Simulation summary

Task: estimate the r2SCAN+D3(BJ) result for H<sub>8</sub>TiAs<sub>2</sub>F<sub>6</sub> [P-3m1].
Answer: calculated lowest direct bandgap 5.396 eV

Q: What does HSEsol give for Cd<sub>2</sub>SnMgO<sub>4</sub> [Imm2]?
A: The calculated lowest direct bandgap is 1.980 eV.